First-principles data

According to r2SCAN+rVV10, the etch step (*Ge)2(*GeH)Ge(NH2) + HCl(g) → (*Ge)2GeCl(NH2) + *GeH2 (HCl breaking the Ge-Ge dimer bond) on Ge(100)-(2×1), with one H on each dimer atom (1.28 nm² cell) has a bond length d_Ge–Cl in the product for the bond formed in the reaction of 2.21 Å and a bond length d_Ge–H in the product for the bond formed in the reaction of 1.52 Å.